| Compound | Case | Method | Remark | Core-level Hf 4f7/2 binding energy (from the vacuum level of the adsorbate-free surface, calibrated to one measured line) [eV] |
|---|---|---|---|---|
| clean monoclinic HfO2(-111) slab | surface Hf atom (bonded to 6 O, and to Cl of the adsorbate; 1.1 Å below the adsorbate-free surface's top heavy atom; one of 2 alike) beside intact adsorbed AlCl3, surface coverage 0.76 nm⁻² | r2SCAN ΔSCF on r2SCAN+rVV10 geometries | its lab check passed, but had no case like this; its calibration, in a metal, may not carry over; less sure for a transition metal in a compound | 21.77 |